DFT results

Compound	Space group	Case	Theory	Remark	Result
CNSc4Se2	P2/m	substitutional titanium impurity at the scandium site (next to 2 C and 1 N), 1 in 16	HSE06 hybrid DFT	-	density of states within about 0.4 eV of the Fermi level 0.243 states/eV per atom
BeTe5Zn4	Cm	-	DFT (PBEsol)	-	calculated band gap 1.50 eV
Au3Ca2Sr (101) surface	P4/mmm	6.9 Å film	DFT (PBEsol)	-	work function 3.16 eV
CoFe6Ge	R-3m	substitutional aluminum impurity at the iron site (next to 3 Co, 10 Fe and 1 Ge), 1 in 24	DFT (PBEsol)	-	density of states within about 0.4 eV of the Fermi level 0.796 states/eV per atom; spin polarisation near the Fermi level -19.83 %; net spin moment of the cell 56.54 μB; largest spin moment on one atom 2.389 μB
As2CaO8V (100) surface	C2/m	4.0 Å film	r2SCAN meta-GGA	doubtful: it includes the strain energy of another functional's geometry	surface energy 1.57 J/m²
PdRh3 (100) surface	I4/mmm	7.6 Å film	TASK	-	work function 4.66 eV
Cu2O3	Fdd2	(010) surface, 14.9 Å film	LDA+U	-	ionization energy 7.25 eV
HfS2Se2Te2Zr2	Cm	-	HSE12s	-	calculated band gap 0.00 eV
Ag5Ba3	Cmcm	-	DFT (PBEsol)	-	bulk modulus 34 GPa
BaFeSi3	-	(100)-oriented film, about 8 Å thick (on the ordered crystal's own axes), with Ni for the outermost Fe	r2SCAN-L	-	density of states within about 0.2 eV of the Fermi level 0.618 states/eV per atom
BC7Nb4	P-6m2	-	r2SCAN meta-GGA	-	volume 9.1 Å³ per atom
Hf3In3Zr	P63/m	neutral interstitial boron, 28-atom cell, from the pure elements	DFT (PBEsol)	-	formation energy -1.21 eV
YPdZnGe2	I-4m2	neutral Zn vacancy, 25-atom cell	r2SCAN+D3(BJ)	-	density of states within about 0.4 eV of the Fermi level 0.261 states/eV per atom
Hf5Mo5Ge6	P321	neutral Hf vacancy (15-fold site), 32-atom cell	HSE12s	-	density of states within about 0.4 eV of the Fermi level 0.399 states/eV per atom
BaLaNO	R3m	(11-20) surface, 5.7 Å film	DFT (PBEsol)	-	electron affinity 1.46 eV
Ti8C4N3O	R-3m	neutral O interstitial, 32-atom cell, from the pure elements	DFT-LDA	doubtful: it includes the strain energy of another functional's geometry	formation energy 0.65 eV